Calculated properties

Compound; Space group; System; Theory; Remark; Result
the reaction Al(Me-amd)(CH3)* → Al(Me-amd)* + CH3* on Al/Cu-terminated η2-CuAl(001) (axes b < c < a); -; Me-amd: N,N'-dimethylacetamidinate; harmonic transition-state theory on optB88-vdW//rev-vdW-DF2; the same calculation in rev-vdW-DF2 missed its lab check on barriers; "decadic logarithm of the forward rate coefficient in s⁻¹ at 200 °C -3.6; decadic logarithm of the forward rate coefficient in s⁻¹ at 300 °C -0.2; decadic logarithm of the forward rate coefficient in s⁻¹ at 400 °C 2.2; log10(k_rev/s⁻¹) at 300 °C, per site at unit coverages 5.9"
gaseous SiMe3F; -; name: fluorotrimethylsilane; G0W0@ωB97X-D3(BJ)//ωB97X-D3(BJ); -; "binding energy of occupied level 1, counted from the highest, with levels of like energy grouped 11.2 eV; binding energy of occupied level 2, counted from the highest, with levels of like energy grouped 13.9 eV; binding energy of occupied level 3, counted from the highest, with levels of like energy grouped 14.0 eV; binding energy of occupied level 4, counted from the highest, with levels of like energy grouped 14.6 eV; binding energy of occupied level 5, counted from the highest, with levels of like energy grouped 15.1 eV; binding energy of occupied level 6, counted from the highest, with levels of like energy grouped 15.5 eV"
rutile GeO2; P42/mnm; interstitial Al, charge +3, no free-carrier scattering, 1e20 defects/cm³, averaged over directions; PBEsol (partly with r2SCAN force constants) + T-matrix and Boltzmann transport; "the same calculation in r2SCAN missed its lab check on dopants that give free carriers; the defect's scattering is probably a little low"; "suppression of the phonon thermal conductivity at 300 K 39 %; Δ(1/κ) at 300 K 14 m K/kW"
fivefold site on the (01-12) surface of FeF3; -; reaction Fe* + 3 F* + 3 Hacac(g) → Fe vacancy + Fe(acac)3(g) + 3 HF(g) at a top Fe atom (originally bonded to 5 F), surface area of 1.33 nm² per cell; RPBE//r2SCAN+rVV10; "r2SCAN+rVV10 missed its lab check on which materials etch; another spin state is close in energy"; ΔE_overall per atom removed 2.38 eV
hydroxylated (111) facet of bixbyite-structured Y2O3 with 3.1 bridged OH groups/nm²; -; band of the symmetric Si-C stretch of CH3 bonded to Si (one mode per cell) at the reacting site after the step O-H* + SiMe3(NMe2) → O-SiMe3* + HNMe2, in-plane cell area of 1.9 nm²; rev-vdW-DF2; "such values missed their lab check in r2SCAN+rVV10; the product may have lower forms"; harmonic frequency ω 588 cm^-1
trivalent silicon defect bonded to three oxygen atoms near the SiO2/Si(111) interface in model 2; -; 1.2 Å into the amorphous SiO2 from interface 1, total charge 0, reaction: Si• + H2 → Si-H + H; HSE06; "one path at one site in one model; this method missed its lab check"; "activation barrier in the forward direction 0.44 eV; reverse activation energy 0.15 eV; reaction energy 0.29 eV"
O on N's site with added H near the interface of Al2SiO5 on GaN(0001); -; distance from interface 1 4.1 Å, within GaN, (0001) Ga-face in contact with Al2SiO5; HSE06; "one site in one model; one charge is only metastable; its depth differs with its charge; this method missed its lab check"; ε(+2/+1) − E_VBM, GaN 3.59 eV
gaseous aluminium monochloride (AlCl); -; Al atom (bonded to Cl), molecule in isolation; all-electron r2SCAN ΔSCF on r2SCAN+rVV10 geometries; its lab check passed, but lacked some of these elements; Al 2p3/2 CLS relative to Al coordinated to 3 Cl in an isolated AlCl3 molecule -0.80 eV
baddeleyite (ZrO2); -; carbon–yttrium defect pair (CO–YZr), ground-state structure at each charge state q; HSE06; "the supercell may bias an open shell's anisotropy; a charge isn't stable at this strain; not checked against measurements"; defect level E(+2/0) − Ev, hydrostatic strain with ΔV/V₀ = +1.5% 3.186 eV
indium zinc oxide (amorphous, 1 In per 2 Zn); -; "O atom (bonded to 3 In and 1 Zn; 2.34 Å from the defect) at interstitial H (charge -1; as H on metal; nearest metals Zn at 1.7 Å, Zn at 2.0 Å, In at 2.0 Å, In at 2.8 Å and Zn at 3.3 Å)"; LAK on r2SCAN geometries; "such values missed their lab check; a learned potential made the glass; it may ionize in a larger cell; usually not the lowest form at this charge"; electric quadrupole coupling constant C_Q of the O-17 nucleus 2.21 MHz
fluorinated β-Ga2O3(010), with 11.6 F per nm²; -; ligand transfer F* + Si(CH3)3(NMe2) → NMe2* + SiF(CH3)3, which hands NMe2 to a top Ga atom (originally bonded to 3 F and 2 O), 1.37 nm² cell; RPBE//r2SCAN+rVV10; "not checked against measurements; includes a rearrangement after desorption; the surface is metastable, as it has a lower form"; E_des(product) -1.51 eV
monoclinic HfO2; P21/c; yttrium–copper defect pair (Y_Hf–Cu_i), charge -1, spin 1/2, about C1 symmetry, nucleus: Hf with 7 O at 2.08 to 2.27 Å and 1 Cu at 2.70 Å, 2.7 Å from the atom with the most spin; r2SCAN on HSE06 geometries; this charge is never the stable one; atomic spin population (Voronoi partitioning) 0.105 electrons